DFT results

a learned potential, on slabs that it relaxed and DFT didn't gives Li2PbGeTe4 (I-42m) an average surface energy of the equilibrium crystal shape from slabs relaxed with a machine-learned potential rather than DFT of 0.36 J/m², a relative area of the predominant {hkl} family on the equilibrium crystal shape (ECS), from MLIP-optimized slabs without DFT reoptimization of 53 %, a Wulff shape flatness (MLIP-relaxed slabs, no DFT relaxation) of 1, an elongation of the equilibrium crystal shape from slabs relaxed with a machine-learned potential rather than DFT of 1.05 and an ECS sphericity from MLFF-relaxed slabs without DFT relaxation of 0.95.

a learned potential, on slabs that it relaxed and DFT didn't predicts that AgSbSe2 (Pnma) has an average surface energy of the equilibrium crystal shape from slabs relaxed with a machine-learned potential rather than DFT of 0.37 J/m², a relative area of the predominant {hkl} family on the equilibrium crystal shape (ECS), from MLIP-optimized slabs without DFT reoptimization of 30 %, a Wulff shape flatness (MLIP-relaxed slabs, no DFT relaxation) of 1.03, an elongation of the equilibrium crystal shape from slabs relaxed with a machine-learned potential rather than DFT of 1.08 and an ECS sphericity from MLFF-relaxed slabs without DFT relaxation of 0.93.